At the HSE06+D3 level, P2S6Sn (C2, no. 5) shows a magnetic moment per atom of 0.00 μB per atom.
At the r²SCAN level, Co5H (P-1) shows a magnetic moment per atom of 1.44 μB per atom.
At the PBE level, LaY2Pd (Pnma) shows a magnetic moment per atom of 0.00 μB per atom.
According to PBE, LuNbO4 (Cmcm, no. 63) has a magnetic moment per atom of 0.00 μB per atom.